Simulation summary

We ran r²SCAN on an O atom (bonded to 2 In and 1 Zn; 3.47 Å from the defect) at interstitial H (charge +1; as a hydroxyl; nearest metals Ga at 2.4 Å, Ga at 2.7 Å, Zn at 2.7 Å, Ga at 2.8 Å and Ga at 3.2 Å) in amorphous InGaZnO4 (remark: such values missed their lab check; a learned potential made the glass; includes a lasting rearrangement of the glass) and found that its ¹⁷O NMR quadrupolar coupling parameter C_Q is 4.91 MHz and its η (EFG) is 0.37.